| formula | space group | system | method | result |
|---|---|---|---|---|
| Mg-Al-In compound MgAlIn$_{2}$ | I$\bar{4}$m2 | -1.5% equibiaxial strain in (001) | LAK | V/N 22.3 A^3/atom |
| ZnGa$_{2}$SiN$_{4}$ | I$\bar{4}$2m | in the unit cell of ZnIn$_{2}$SiN$_{4}$ | M06 | calculated E$_{g}$ (direct) 3.256 eV |